Q: What does PBEsol on r2SCAN+rVV10 geometries give for a proton bound to O at the 180° domain wall on (110) in tetragonal PbTiO3 (with a and b clamped to SrTiO3, charge +1, defect at (0.5, 0.5, 0) of the non-polar parent's cell, one defect per 91 Å² of wall) (remark: not checked against measurements; uncorrected for its images' field, which can attract the wall)?
A: The binding energy to the wall (positive if they attract) is 0.158 eV and the size of its energy difference between the two domains is 0.001 eV.

Q: What does DFT-HSE06 give for the $\mathrm{N_{i}}$ defect in boron nitride (BN) (F$\bar{4}$3m) (net magnetization 1 μB (q = 0), 0 μB (q = -1)) (remark: such energies were too low in their lab check)?
A: The vertical emission energy if radiative (electron capture at charge 0) is 1.74 eV, the vertical photoionization energy (electron release from charge -1) is 3.14 eV, the vertical emission energy if radiative (hole capture at charge -1) is 2.65 eV and the vertical photoionization energy (hole release from charge 0) is 4.05 eV.

Task: estimate the rev-vdW-DF2 result for an ordered monolayer of the alcohol C10H5F17O (R-OH → RO* + H*, R = 1H,1H,2H,2H-perfluorodecyl, H* on a surface anion) on clean hexagonal La$_{2}$O$_{3}$(0001) (2-molecule cell, 2.99 molecules/nm²) (remark: includes a rearrangement of the surface).
Answer: number of gauche bonds in the tails 0 per cell, mean number of bonds to the surface 3.5 per molecule, mean bond length from the molecule's O to the surface's La 2.66 Å and bond length from the molecule's F to the surface's La 3.03 Å

Q: What does HISS give for an Al vacancy in the interfacial region of pseudomorphic Al$_{0.5}$Ga$_{0.5}$N on GaN(0001) (Al$_{0.5}$Ga$_{0.5}$N side of interface 2, which is the N-polar (000$\bar{1}$) face of GaN, 1.0 Å in, 4 N nearest neighbours) (remark: one site in one model; the same calculation in HSE06 missed its lab check)?
A: The transition level above valence band of GaN (0/-1) is 1.54 eV, the transition level above valence band of GaN (-1/-2) is 2.15 eV and the transition level above valence band of GaN (-2/-3) is 2.55 eV.

Q: What does r2SCAN+rVV10 give for the reaction O-TaCl4* + AlEt3 → O-TaEtCl3* + AlEt2Cl (ligand swap with a co-reactant; following O-H* + TaCl5 → O-TaCl4* + HCl; the grafted Ta is bonded to one O and one OH of the surface) on alpha-cristobalite SiO$_{2}$ (101) surface, single silanol coverage 4.9 /nm² (1.63 nm² surface cell)?
A: The zero-point correction to the activation barrier (from the adsorbed state) is -0.02 eV, the zero-point correction to the transition-state energy (relative to the separated reactants) is -0.01 eV, the zero-point correction to the adsorption energy before reaction is 0.01 eV and the zero-point correction to the reaction energy (from the separated reactants to the separated products) is -0.01 eV.

Task: estimate the r2SCAN+rVV10 result for a lone Sb ad-atom on Ta(100) (remark: this method missed its lab check on barriers).
Answer: hopping diffusion barrier in the easiest direction 2.051 eV

Task: estimate the PBEsol (partly with r2SCAN force constants) + T-matrix and Boltzmann transport result for the $\mathrm{Ta_{i}}$ defect in silicon (Si) (net charge: +2, unpaired electrons: 3, free-carrier scattering omitted) (remark: the same calculation in r2SCAN missed its lab check on dopants that give free carriers; leaves out scattering by the defect's spin or reorientation; rough, as it's largely extrapolated to long waves).
Answer: lattice thermal conductivity at 300 K (1e21 defects/cm³) 12.5 W/(m K)

Task: estimate the DFT-r2SCAN result for W-site Ga in amorphous Ta$_{40}$W$_{35}$Si$_{25}$ (mean of the per-site values) (remark: not checked against measurements; a learned potential made the glass; only 2 sites gave a value).
Answer: substitution energy (against bulk Ga and bulk W) 0.09 eV